monoclinic TiNb2Al8 (space group C2/m, #12) was studied in LDA (remark: doubtful: it includes the strain energy of another functional's geometry), where its formation energy referenced to the C2/m phases of Nb3Al8 and Ti3Al8 equals 4.568 meV per atom.